First-principles data

DFT-PBE run on AlSn₂ in I4/mmm, -1.5% uniaxial strain along [110] finished: V/N = 25 Å3/atom
DFT-PBE run on GaIn₃N₄ in Pm, +2% biaxial strain in the (001) plane finished: cell length a = 5.771 Å, b = 3.553 Å, cell length c = 5.972 Å, density = 6.375 g/cm3, average nearest-neighbor distance ⟨dNN⟩ = 2.091 Å, distance from nitrogen to the closest atom in its first coordination shell = 1.987 Å